PBE0-D3(BJ)//ωB97X-D3(BJ) gives electron-induced heterolytic cleavage of gas-phase Se(SH) into the Se cation and the SH anion (remark: not checked against measurements) a thermochemical threshold E$_{th}$(0 K) of 10.37 eV. r2SCAN-D4//ωB97X-D3(BJ) gives the gas-phase ion-pair formation e⁻ + TiF4(NCMe) → TiF3(NCMe)⁺ + F⁻ + e⁻ (NCMe: acetonitrile) (remark: not checked against measurements) a thermochemical threshold E$_{th}$(0 K) of 8.92 eV. ωB97M-V//ωB97X-D3(BJ) gives the gas-phase dissociative electron attachment e⁻ + Mg(NEtMe)(OH) → Mg(NEtMe) + OH⁻ (remark: not checked against measurements) a thermochemical threshold E$_{th}$(0 K) of 3.05 eV. PBE0-D3(BJ)//ωB97X-D3(BJ) gives the gas-phase dissociative electron attachment e⁻ + WO(OH)2 → W(OH)2⁻ + O (remark: not checked against measurements) a thermochemical threshold E$_{th}$(0 K) of 7.02 eV. PBE0-D3(BJ)//ωB97X-D3(BJ) predicts that the gas-phase dissociative ionization e⁻ + FNO → NF + O⁺ + 2 e⁻ (remark: not checked against measurements) has a thermochemical threshold E$_{th}$(0 K) of 19.44 eV. CCSD(T)//ωB97X-D3(BJ) gives the gas-phase ion-pair formation e⁻ + AlMe3(SMe2) → AlMe2(SMe2)⁺ + CH3⁻ + e⁻ (remark: not checked against measurements) a thermochemical threshold E$_{th}$(0 K) of 8.48 eV. ωB97M-V//ωB97X-D3(BJ) gives the gas-phase EI fragmentation pathway C$_7$F$_8$ + e⁻ → [C$_6$F$_5$]⁺ + CF$_3$ + 2e⁻ (parent molecule: octafluorotoluene) (remark: a ground state's spin is unsure; spin-contaminated) a thermochemical threshold E$_{th}$(0 K) of 14.33 eV. ωB97M-V//ωB97X-D3(BJ) predicts that the gas-phase DEA channel CF$_3$OH + e⁻ → CF$_3$⁻ + OH (parent molecule: trifluoromethanol) (remark: not checked against measurements) has a thermochemical threshold E$_{th}$(0 K) of 3.07 eV.